{"formula": "Au3AgNi2", "sg": "P4/mmm, tetragonal", "xc": "MACE-MPA-0 (machine-learned potential)", "lowest zone-centre optic mode frequency (negative when imaginary) [cm-1]": 51.96}
{"formula": "cubic NO2", "xc": "rev-vdW-DF2", "lowest zone-centre optic mode frequency (negative when imaginary) [cm-1]": 58.68}
{"formula": "MgRuGa", "sg": "Pmmm, orthorhombic", "case": "+1.6% biaxial strain in the (100) plane", "xc": "HISS", "lowest zone-centre optic mode frequency (negative when imaginary) [cm-1]": 150.1}
{"formula": "Ba4ZnAl", "sg": "P4/mmm, tetragonal", "xc": "GGA-PBEsol", "lowest zone-centre optic mode frequency (negative when imaginary) [cm-1]": 25.27, "phonon resistivity ρph perpendicular to c at room temperature [uOhm cm]": 38.24, "phonon-limited electrical resistivity ρc at room temperature [uOhm cm]": 137.0, "EPC constant λ": 0.340, "conduction-electron mean free path at room temperature [nm]": 5.365}